Computed values

At the LAK + Boltzmann transport level, aluminum-terminated (110) surface of B20 PtAl, flat and clean (terminated with the top layer 0.65 Å above the next (Al/Pt) layer, (1×1) surface cell) (remark: the same calculation in r2SCAN missed its lab check on pure metals; leaves out conduction by topological surface states) shows a surface diffuseness 1 − p (0 = fully specular) of 0.320, a ⟨Δρ·d⟩ per surface, average over current directions, thick film of 22.82 μΩ cm nm, a thickness-normalised excess resistivity Δρ·d for one surface of a thick film, current in the [001] direction of 19.43 μΩ cm nm, a thickness-normalised excess resistivity Δρ·d for one surface of a thick film, current in the [1-10] direction of 26.21 μΩ cm nm, a drift-momentum loss fraction 1 − p on electron scattering, as calculated before relaxation (specular = 0) of 0.318 and a (ρ_film − ρ0)·t/2 for a thick film with two identical, totally diffuse surfaces of 71.34 μΩ cm nm. According to LAK on r²SCAN geometries, an O atom (bonded to 2 In, 1 Ga and 1 Zn at 1.85 to 2.38 Å) in low-density a-InGaZnO4 (ρ = 5.24 g/cm³) (defect-free, melt-quenched sample 5) (remark: such values missed their lab check; a learned potential made the glass) has a ¹⁷O QCC (C_Q) of 3.83 MHz.